Simulation summary

| formula | method | length of the new niobium–hydrogen bond in the first reaction product [angstrom] | BO_Mayer(Nb–H) of the new bond in product 1 | q_Nb (Hirshfeld, product 1) [e] | H-Cl distance (new bond, second product) [angstrom] | Mayer bond index for the H-Cl bond formed in the second product |
|---|---|---|---|---|---|---|
| the gas-phase protolysis NbH3Cl2 + H2 → NbH4Cl + HCl | ωB97X-D3(BJ) | 1.78 | 0.96 | 0.66 | 1.28 | 0.99 |